Computed values

DFT (PBEsol) predicts that a thin (100)-oriented layer of Hf2 Ir1 Si2 (slab thickness of about 8 Å, indexed in the ordered cell, Ir atoms nearest the surface replaced with Ni) has a nearest-neighbor distance averaged over all atoms of 2.478 angstrom, a vertical distance between the top and bottom atoms of 5.774 angstrom and a nearest-neighbour distance from a substitution site to the rest of the slab of 2.217 angstrom.
r2SCAN+rVV10 gives a (101) slab of Lu2 Mo1 O6 [I-42m] (d_slab = 7.7 Å) an electron affinity χ of 3.15 eV.
PET-OMAD-S (machine-learned potential) gives a (100) slab of Ag5 Pt6 [C2/m] (d_slab = 14.7 Å) a surface formation energy of 1.77 J m-2.
r2SCAN meta-GGA predicts that a (100) slab of Ba1 Pt1 Si3 [I4mm] (d_slab = 4.4 Å) has a surface formation energy of 0.85 J m-2.
r2SCAN+D3(BJ) predicts that the (100) surface of Na3VBr6 [C2] (13.4 Å film) has a net magnetic moment μ of 0.20 Bohr magnetons per atom.
GFN1-xTB (tight binding) gives InAl3P2As2 [Cm] a Debye temperature (elastic) of 314.1 K.
SevenNet-0 (machine-learned potential) gives Mg1 Pd1 Si2 Sr1 [I-4m2] a C44 of 30.63 GPa, a ν_VRH of 0.340, a longitudinal sound velocity vl (polycrystalline) of 4.859 km/s, a vt (polycrystal) of 2.393 km/s and a Debye temperature (elastic) of 293.5 K.
MACE-MPA-0 (machine-learned potential) predicts that LaPd4In2 [I4/mmm] has a lowest zone-center optical phonon frequency (negative if imaginary) of 54.29 1/cm.
DFT (PBEsol) predicts that Au2 Ni1 Sb6 [P-31m] has a computed energy gap of 0.00 eV.
r2SCAN meta-GGA predicts that a He_i^0 center in Al5 Mg7 Sr1 [Cm] (supercell of 26 atoms) has a maximum displacement of a host atom from its unrelaxed position of 0.287 angstrom.
r2SCAN+D3(BJ) gives a nanosheet of Ga1 In1 Se2 [P3m1] (3L) (remark: doubtful) an electron affinity χ of 4.26 eV.
r2SCAN meta-GGA gives B4 Co6 Mn1 Ni1 [Amm2] a ΔEf of -0.23 eV atom⁻¹.
HSEsol predicts that a (10-10) film of Y2RhGa3 (about 14 Å thick (on the ordered crystal's own axes), with Pb for the outermost Ga) has a work function of 3.27 eV.
DFT-LDA gives a Hg_Al center (next to 2 P and 2 Sb) in Al3 P2 Sb1 [I-4m2] (substitution level 1/15) a computed widest band gap in the vicinity of the Fermi level of 0.466 eV and a computed E_gap (HOMO-LUMO) of 0.000 eV.
DD-RSH-CAM gives an Au_Mg center in Mg1 S2 Zn1 [P3m1] (substitution level 1/9) a total spin moment per cell of 1 μB.
DFT (PBEsol) gives a Cu_Mo center in Al2 C1 Mo3 [P4_132] (substitution level 1/12) a substitutional energy of 0.87 eV.
r2SCAN meta-GGA predicts that a Ca_Mg center (next to 2 Ag, 6 Au and 6 Mg) in Ag2 Au2 Mg3 [C2/m] (substitution level 1/12) has a density of states within about 0.4 eV of the Fermi energy of 0.271 states/eV per atom.
HSE06 hybrid DFT gives Ge2 Hf1 Rh3 [P6_3/mmc] a density of states within about 0.4 eV of the Fermi energy of 0.216 states/eV per atom.
MACE-MPA-0 (machine-learned potential) predicts that Ir2Co5 [C2/m] has a G_VRH of 129.4 GPa, a modulus of elasticity (Hill average) of 326.5 GPa, a ν_VRH of 0.262, a longitudinal sound velocity vl (polycrystalline) of 5.492 km/s, a vt (polycrystal) of 3.120 km/s and a Debye temperature (elastic) of 449.6 K.
r2SCAN meta-GGA gives the (11-20) surface of CdHgS2 [P3m1] (10.4 Å film) (remark: doubtful: it includes the strain energy of another functional's geometry) a surface formation energy of 0.32 J m-2.
r2SCAN meta-GGA gives Zr substituting for W (next to 9 Al and 3 Cu) in W2AgCuAl8 [P312] (1 in 6) a cell length a of 4.956 angstrom, a lattice parameter c of 8.712 angstrom, an average distance from the dopant site to its 12 nearest neighbors of 2.870 angstrom and a relative variation of the volume per atom of 1.788 %.
r2SCAN+D3(BJ) predicts that a (100) slab of Au1 Ba1 In3 [I4mm] (d_slab = 9.5 Å) has a density of states within about 0.2 eV of the Fermi energy of 0.568 states/eV per atom.
r2SCAN meta-GGA gives a (0001) slab of Al1 Fe2 [P-3m1] (d_slab = 12.7 Å) a computed energy gap of 0.00 eV.
OFR2 gives Cd3 S2 Sn1 Te2 [Pmm2] a density of states within about 0.4 eV of the Fermi energy of 0.159 states/eV per atom.